Simulation summary

At the DFT (r2SCAN) level, the (110) facet of Pb4SnS5 (space group #139) shows a surface energy γ of 0.21 J m⁻².
According to DFT (r2SCAN), the (10-11) surface of AlZr4N3 (space group P63/mmc) has a surface energy γ of 2.00 J m⁻².
At the DFT (r2SCAN) level, CrV2Te4 (space group C2/m) shows a heat of formation of -0.54 eV atom⁻¹.
According to perturbation theory (r2SCAN), Ag4GeO4 (space group P42/n) has an ion-clamped dielectric constant passed to AMSET of 5.8.
At the DFT (r2SCAN) level, Zr3SnO8 (space group P-43m) shows a κph,a (300 K, r2SCAN BTE) of 4.09 W/m·K, a κph(300 K) parallel to b from the Peierls–Boltzmann equation at the r²SCAN level of 4.09 W/m·K, a c-axis lattice thermal conductivity at 300 K from the Boltzmann transport equation with r2SCAN of 4.09 W/m·K, a phonon mean free path at which the normalized cumulative κL reaches 0.5 (BTE with r2SCAN, T = 300 K) of 5.1 nm, a direction-averaged phonon thermal conductivity of the isotopically pure crystal at 300 K from the Boltzmann transport equation with r2SCAN of 4.11 W/m·K and a Γ_4ph/Γ_total of heat-carrying phonons at 300 K (r2SCAN, BTE) of 12.9 %.
At the r2SCANh level, Ba4Ta2O9 (space group #174) (remark: without LO-TO splitting) shows a maximum zone-center phonon frequency (no LO-TO splitting) of 825 cm^-1.
According to r2SCAN+rVV10, Sc3As2S (space group #12) has a magnetic moment per atom of 0.00 Bohr magnetons per atom.
At the DFT (r2SCAN) level, the (110) facet of Pt7Cu (space group #225) shows a WF of 5.26 eV.